First-principles data

layered hexagonal phase of Al₀.₆₇Sc₀.₃₃N with a boron cation fraction of 16.7%, constrained to stay flat, clamped to the wurtzite phase's (0001) plane at -3% biaxial strain, one quasi-random Al24Sc16B8N48 cell / HSE06 on r2SCAN+rVV10 geometries (remark: not checked against measurements) / energy of the highest occupied state measured from the wurtzite film's, with the anions as the common reference -0.06 eV / lowest unoccupied eigenvalue with the wurtzite film's set to zero (anion alignment) 0.05 eV
layered hexagonal (held flat) Al0.75Sc0.25N with La on 8.33% of the cation sites, clamped to the wurtzite phase's (0001) plane at -2% biaxial strain, one quasi-random Al32Sc12La4N48 cell / HSE06 on r2SCAN+rVV10 geometries (remark: not checked against measurements) / energy of the highest occupied state measured from the wurtzite film's, with the anions as the common reference 0.68 eV / lowest unoccupied eigenvalue with the wurtzite film's set to zero (anion alignment) -0.45 eV